First-principles data

Calculations on Mg$_2$SiSe$_4$ (space group #227) with PBEsol yield a min. optical phonon freq. at Γ (imag. as negative) of 63.05 cm-1.

Calculations on CuGe$_2$Te$_3$ (space group #44) with PET-OMat-S (machine-learned potential) yield an isotropic shear modulus μ (Hill approximation) of 16.57 GPa, an E$_{VRH}$ of 44.12 GPa, a Poisson's ratio from the Hill-averaged bulk and shear moduli of 0.331, a longitudinal wave velocity of the polycrystalline aggregate of 3.211 km/s, an isotropic aggregate V$_S$ of 1.613 km/s and a θ$_D$ from elastic constants of 182.5 K.

With HISS, we obtain for LiSrBa (space group #107) a computed band-gap energy of 0.00 eV.

Calculations on ordered In$_{0.2}$Al$_{0.8}$As$_{0.4}$Sb$_{0.6}$ (space group #8) with PET-OMat-S (machine-learned potential) yield a formation enthalpy of -0.23 eV atom⁻¹.

With HSE06, we obtain for Al$_2$ScCNO (space group #166) (-3% uniaxial deformation along [11$\bar{2}$0]) a computed band-gap energy of 0.75 eV.

With PBEsol, we obtain for LiSrSb (space group #187) a min. optical phonon freq. at Γ (imag. as negative) of 87.29 cm-1.

Calculations on NiZr$_2$Sb (space group #38) with HSE06 yield a formation enthalpy of -0.64 eV atom⁻¹.

Calculations on Cu$_6$Zn$_2$MgBa$_3$ (space group #12) with PBEsol yield a formation enthalpy of -0.07 eV atom⁻¹.